First-principles data

SrLa$_4$ in I4/mmm by HSE → density of states within about 0.2 eV of the Fermi level 1.101 states/eV per atom
Rh$_2$PdSi$_2$(100) surface in P4/mbm, slab thickness = 13.8 Å by GGA-PBEsol → density of states within about 0.2 eV of the Fermi level 0.497 states/eV per atom
Ni5Si2 in Cccm, (010) surface, 11.0 Å film by r²SCAN → density of states within about 0.2 eV of the Fermi level 0.658 states/eV per atom
Pt$_3$Pd$_2$Zn$_4$(10$\bar{1}$0) surface in P$\bar{3}$m1, slab thickness = 11.1 Å by BLYP → density of states within about 0.2 eV of the Fermi level 0.360 states/eV per atom
Ta$_2$NbWC$_2$(11$\bar{2}$0) surface in P3m1, slab thickness = 6.2 Å by HSE → density of states within about 0.2 eV of the Fermi level 0.529 states/eV per atom
Ba$_3$Al$_2$GeSi, slab cut parallel to the (100) plane, about 11 Å thick, orientation given in the ordered crystal's axes, with cadmium in place of the outermost aluminum by BEEF-vdW → density of states within about 0.2 eV of the Fermi level 0.727 states/eV per atom
Y$_2$FeC$_2$(001) surface in C2/m, slab thickness = 11.3 Å by HSE → density of states within about 0.2 eV of the Fermi level 0.205 states/eV per atom, spin polarisation near the Fermi level -13.12 %, largest spin moment on one atom 2.210 μB
MgCu$_3$Zn$_2$(10$\bar{1}$0) surface in P6$_3$/mmc, slab thickness = 7.2 Å by GGA-PBEsol → density of states within about 0.2 eV of the Fermi level 0.306 states/eV per atom
Nb$_2$CSe$_2$ in P$\bar{3}$m1 by rVV10 → density of states within about 0.2 eV of the Fermi level 0.216 states/eV per atom
BaIrPtO6 in P312 by GGA-PBEsol → density of states within about 0.2 eV of the Fermi level 0.705 states/eV per atom, spin polarisation near the Fermi level 9.10 %, largest spin moment on one atom 0.565 μB
CoCuAl$_2$(110) surface in Fm$\bar{3}$m, slab thickness = 10.2 Å by HSE → density of states within about 0.2 eV of the Fermi level 0.410 states/eV per atom
PdIn$_4$ in P4/nbm by r²SCAN → density of states within about 0.2 eV of the Fermi level 0.367 states/eV per atom
NiCuAl$_2$(110) surface in P4/mmm, slab thickness = 6.1 Å by HSE → density of states within about 0.2 eV of the Fermi level 0.272 states/eV per atom
MgScZr, slab cut parallel to the (100) plane, roughly 8 angstroms thick by r²SCAN → density of states within about 0.2 eV of the Fermi level 0.926 states/eV per atom
CrFe$_2$Al(110) surface in P4/mmm, slab thickness = 3.9 Å by GGA-PBEsol (remark: doubtful) → density of states within about 0.2 eV of the Fermi level 1.033 states/eV per atom, spin polarisation near the Fermi level -31.26 %, largest spin moment on one atom 1.445 μB
Si$_2$CGe(010) surface in C2/m, slab thickness = 7.0 Å by GGA-PBEsol → density of states within about 0.2 eV of the Fermi level 0.141 states/eV per atom